Simulation summary

Task: estimate the r2SCAN result for LiBiS2 (R-3m).
Answer: electronic permittivity 8.66, lowest optical vibration at Γ 56 cm⁻¹, highest vibration at Γ, with the longitudinal shift 332 cm⁻¹ and mean frequency of the polar vibrations 57 cm⁻¹

Q: What does r2SCAN give for MgGa6Al5Nb3O24 (Cm)?
A: The electronic permittivity is 4.45, the lowest optical vibration is -110 cm⁻¹, the highest vibration at Γ, with the longitudinal shift is 856 cm⁻¹, the largest principal refractive index is 2.47 and the largest principal Born charge of Nb is 11.01 e.

Task: estimate the HSE06 result for titanium dioxide (Pbcn).
Answer: electronic permittivity 5.98, lowest optical vibration at Γ 41 cm⁻¹ and highest vibration at Γ, with the longitudinal shift 856 cm⁻¹
When TiO2 (rutile, P42/mnm) is measured, the electronic permittivity is 7.33 (low temperature).

Q: What does r2SCAN give for MgSi2O5 (P2/c)?
A: The electronic permittivity is 2.22, the lowest optical vibration at Γ is 33 cm⁻¹ and the highest vibration at Γ, with the longitudinal shift is 1279 cm⁻¹.

Q: What does r2SCAN give for YTiSbO6 (P312)?
A: The electronic permittivity is 4.29, the lowest optical vibration at Γ is 112 cm⁻¹, the highest vibration at Γ, with the longitudinal shift is 731 cm⁻¹, the lowest polar vibration is 112 cm⁻¹ and the static birefringence is 0.45.

Task: estimate the r2SCAN result for clinopyroxene ZnSiO3 (C2/c).
Answer: electronic permittivity 3.05, lowest optical vibration at Γ 97 cm⁻¹ and highest vibration at Γ, with the longitudinal shift 1125 cm⁻¹

Task: estimate the HSEsol result for Ge11Si3Se20S8 (P222).
Answer: electronic permittivity 3.64

Q: What does HSE06 give for GeBO3 (P2_1/c)?
A: The electronic permittivity is 2.47, the lowest optical vibration at Γ is 65 cm⁻¹ and the highest vibration at Γ, with the longitudinal shift is 1438 cm⁻¹.